single Cl atom inserted into amorphous Ti₄₂Si₈N₅₀, mean of the supercells, without zero-point correction by r²SCAN (remark: not checked against measurements; a most stable site has a host atom moved to another place, and a lower one may have been missed; the glass itself settled at a site, which makes this unsure; a site's energy may be too low, if the glass itself settled; the glass itself settled at a saddle, which makes this unsure; for H in metallic glasses such barriers are mostly above the measured ones; a learned potential made the glass) -> E_a,diff 3.82 eV